Simulation summary

| Crystal | Space group | Method | Result |
|---|---|---|---|
| CaGeVO5 | C2/c, no. 15 | r²SCAN+U | volume 11.8 Å³ per atom |
| La3Mg3IrPd2 | P-62m, no. 189 | DFT-r2SCAN | calculated band gap 0.00 eV |
| Sr2PaScAs4 | P2/m, no. 10 | r²SCAN+rVV10 shifted to the HSE06 gap | calculated onset above band gap 0.15 eV; onset of direct absorption at 10 per μm 1.48 eV; direct absorption at 589 nm 32 per μm; efficiency of an ideal solar cell 0.5 μm thick by direct absorption 22.0 % |
| K2LaNb6Cl18 | R-3, no. 148 | DFT-HSE06 | calculated least direct gap 0.94 eV |
| Y2Ti2O7 | C2/m, no. 12 | DFT-r2SCAN | elastic constant (C46) 18.5 GPa |
| Y3Mg2CrS8 | R-3m, no. 166 | DFT-r2SCAN | mean spins with what they induce (Cr) 3 μB |
| Cs2PbCl6 | Fm-3m, no. 225 | r²SCAN+rVV10 shifted to the HSE06 gap | direct absorption at 589 nm 0.00 per μm; efficiency of an ideal solar cell 0.5 μm thick by direct absorption 7.1 % |
| ordered Sc3In1.5Ga0.5 | P2_1/m, no. 11 | DFT-r2SCAN | mean Bader basin volume (Sc) 14.2 Å³; mean Bader basin volume (In) 34.3 Å³; mean Bader basin volume (Ga) 32.8 Å³ |
| Ca2O(OH)2 | P-3m1, no. 164 | r²SCAN+rVV10 | mean electron mass 0.55 electron masses |
| Na2PdCl5 | Cmcm | r²SCAN+rVV10 | interband ε2 (0.5 eV) 0.00; interband ε2 (0.75 eV) 0.03; interband ε2 (1 eV) 0.16; interband ε2 (1.25 eV) 0.35; interband ε2 (1.5 eV) 0.52; interband ε2 (2 eV) 0.77 |
| Cs2RbSrBr5 | Immm | r²SCAN+rVV10 shifted to the HSE06 gap | refractive index at long wavelengths 1.62; electronic permittivity 2.63; refractive index at 589 nm 1.65; birefringence at long wavelengths 0.020; birefringence at 589 nm 0.021; Abbe number 35 |
| Ta2MnFe3 | R-3m, no. 166 | DFT-r2SCAN | calculated band gap with spin-orbit coupling 0.00 eV |
| VAgSb | P4/nmm, no. 129 | DFT-r2SCAN | states at the Fermi level 0.45 per eV per atom |
| MnNiPdAl | I-4m2 | DFT-r2SCAN | plasma frequency 6.75 eV; rms Fermi velocity 7.94 ×10⁵ m/s; resistivity times mean free path 9.30 ×10⁻¹⁶ Ω m²; lowest plasma frequency 6.06 eV; highest plasma frequency 7.97 eV; resistivity times mean free path along best axis 6.15 ×10⁻¹⁶ Ω m² |
| AgAuV2S4 | P-3m1, no. 164 | DFT-r2SCAN | mean Bader basin volume (Ag) 21.3 Å³; mean Bader basin volume (Au) 22.1 Å³; mean Bader basin volume (V) 9.2 Å³; mean Bader basin volume (S) 19.2 Å³ |
| Ag2Cr3TaS8 | P1, no. 1 | r²SCAN shifted to the HSE06 gap | refractive index at 589 nm (perpendicular to the ab plane) 3.10; refractive index at 589 nm (at 12° from b) 3.67; refractive index at 589 nm (at 12° from a) 3.73 |
| CrW3O12 | P1, no. 1 | DFT-r2SCAN | nearest neighbours (Cr–O) 1.62 Å; nearest neighbours (W–O) 1.73 Å |
| SnCl4·2H2O | Pbcn, no. 60 | r²SCAN+rVV10 | electrons per atom (filled shells, H 1s) 0.4; band centre from the valence band top (filled shells, H 1s) -7.52 eV; electrons per atom (filled shells, Cl 3p) 5.4; band centre from the valence band top (filled shells, Cl 3p) -1.38 eV |
| LiAmO2 | Pnma, no. 62 | DFT-r2SCAN | plasma frequency 0.82 eV; rms Fermi velocity 1.15 ×10⁵ m/s; resistivity times mean free path 90.9 ×10⁻¹⁶ Ω m²; lowest plasma frequency 0.48 eV; highest plasma frequency 1.03 eV; resistivity times mean free path along best axis 61.4 ×10⁻¹⁶ Ω m² |
| Ca2Ni21B6 | Fm-3m, no. 225 | DFT-r2SCAN | bulk modulus 201 GPa |
| KSnH | P2_1/m, no. 11 | DFT-HSE06 | calculated band gap 0.89 eV |
| Mg3Pd4Al7 | C2/m | DFT-r2SCAN | permittivity at 633 nm (ε1) -14; permittivity at 633 nm (ε2) 22 |
| CrMoSe4 | P-6m2 | r²SCAN+rVV10 | log moment slope with log volume 0.42; hydrostatic bulk modulus 31.5 GPa |
| Fr3(B12H12)Br | R-3m, no. 166 | DFT-r2SCAN | electron mass (in the ab plane) 0.38 m_e; electron mass (along c) 0.44 m_e |
| ReC2O2I2 | R-3, no. 148 | r²SCAN+rVV10 | energy above hull 185 meV/atom; cohesive energy 5.11 eV/atom; density 4.96 g/cm³; formation energy with spin-orbit coupling -0.520 eV/atom |
| Y2Ni2B2CN | P4mm | DFT-r2SCAN | bulk modulus 178 GPa |
| RbLi2CeBr6 | R-3, no. 148 | r²SCAN+U | mean Bader basin volume (Rb) 29.2 Å³; mean Bader basin volume (Li) 4.1 Å³; mean Bader basin volume (Ce) 20.9 Å³; mean Bader basin volume (Br) 41.4 Å³ |
| RbSn2VBr8 | P-1, no. 2 | r²SCAN+U+rVV10 | mean spins with what they induce (V) 2 μB |
| InGaSeS | P3m1, no. 156 | r²SCAN+rVV10 | electrons per atom (filled shells, In 5s) 1.1; band centre from the valence band top (filled shells, In 5s) -5.64 eV; electrons per atom (filled shells, In 5p) 1.7; electrons per atom (filled shells, Ga 4s) 1.1; band centre from the valence band top (filled shells, Ga 4s) -6.83 eV; electrons per atom (filled shells, Ga 4p) 1.7 |
| CsBaCrCl6 | P312, no. 149 | r²SCAN+U+rVV10 | volume 35.3 Å³ per atom |
| Zr5InPb3 | P63/mcm | DFT-r2SCAN | elastic constant (C11) 191 GPa; elastic constant (C12) 72.9 GPa; elastic constant (C13) 51.7 GPa; elastic constant (C33) 200 GPa; elastic constant (C44) 56.2 GPa |
| Ca2Zn5Si3 | P4mm, no. 99 | DFT-r2SCAN | bulk modulus 76 GPa |